Within scalar-relativistic r2SCAN, a neutral Zn atom interacting with a neutral As atom in vacuum (spin treatment: unrestricted, state: lowest found) is found to have an expectation value of S² (1.2 Å apart) of 0.75, an expectation value of S² (1.3 Å apart) of 0.75, an expectation value of S² (1.4 Å apart) of 0.75, an expectation value of S² (1.5 Å apart) of 0.76, an expectation value of S² (1.6 Å apart) of 0.76 and an expectation value of S² (1.8 Å apart) of 0.76.